Simulation summary

At the HSE level, Rb2CuAuCl2Br4 (I4/mmm) (at 1.5 GPa) shows a lattice constant a of 7.426 Å, a length of lattice vector c of 10.55 Å, a D$_{calc}$ of 4.692 g/cm3, a mean NN distance of 2.620 Å and a ΔV/V of -8.903 %.